LaIr3Pd2 (P6/mmm) was studied in r2SCAN, where its bulk modulus B_0 equals 206 GPa.
Sr4PtZr3O12 (P-1, no. 2) was studied in r2SCAN, where its bulk modulus B_0 equals 167 GPa.
Within r2SCAN, Ba2Sr3Ga2 (C2/m, no. 12) is found to have a bulk modulus B_0 of 15 GPa.
Within r2SCAN, Ti2C (R-3m) is found to have a bulk modulus B_0 of 143 GPa.
ordered MnCoPdGa0.5Al0.5 (P-4m2, no. 115) was studied in r2SCAN, where its bulk modulus B_0 equals 159 GPa.
CaSe2O5 (calcium pyroselenite) (Pbcn, no. 60) was studied in r2SCAN, where its bulk modulus B_0 equals 45 GPa.
Within r2SCAN, PrNi2Ge2 (I4/mmm, no. 139) is found to have a bulk modulus B_0 of 120 GPa.
Mn2PtGe (P4/mmm, no. 123) was studied in r2SCAN, where its bulk modulus B_0 equals 131 GPa.
Within r2SCAN, Ta2VFe3 (R-3m) is found to have a bulk modulus B_0 of 206 GPa.
Ca2RuRh3Si4 (P-4m2, no. 115) was studied in r2SCAN, where its bulk modulus B_0 equals 129 GPa.
Within r²SCAN+rVV10, TiNb2Se2S4 (R3m) is found to have a bulk modulus B_0 of 48 GPa.
SrCr2O4 (Pmmn) was studied in r²SCAN+U, where its bulk modulus B_0 equals 135 GPa.
Within r²SCAN+rVV10, C9H11AlO2Se (P-1, no. 2) is found to have a bulk modulus B_0 of 10 GPa.
Cu2MnSbS4 (I-42m, no. 121) was studied in r2SCAN, where its bulk modulus B_0 equals 66 GPa.
Sr2HfSnO6 (Fm-3m, no. 225) was studied in r2SCAN, where its bulk modulus B_0 equals 172 GPa.
Within r2SCAN, HfFe2Pd9 (P4/mmm) is found to have a bulk modulus B_0 of 187 GPa.
Pd4CuAg (P4/mmm, no. 123) was studied in r2SCAN, where its bulk modulus B_0 equals 165 GPa.
Within r2SCAN, La2PdCu4Ge3 (P-4m2, no. 115) is found to have a bulk modulus B_0 of 106 GPa.
Within r2SCAN, Rb2NbF6 (P-3m1) is found to have a bulk modulus B_0 of 30 GPa.
Within r2SCAN, ordered Hf0.5Ti2.5C2 (C2/m, no. 12) is found to have a bulk modulus B_0 of 180 GPa.
Ir2PtB2 (I4/mmm, no. 139) was studied in r2SCAN, where its bulk modulus B_0 equals 272 GPa.
Within r2SCAN, Sc3Ni2PdSn3 (P-62m) is found to have a bulk modulus B_0 of 114 GPa.
K3Ni2O4 (P21/m, no. 11) was studied in r²SCAN+U, where its bulk modulus B_0 equals 48 GPa.
β-brass (CuZn) was studied in r2SCAN, where its bulk modulus B_0 equals 136 GPa. Experimentally, it has a bulk modulus of 116.2 GPa (298 K, adiabatic).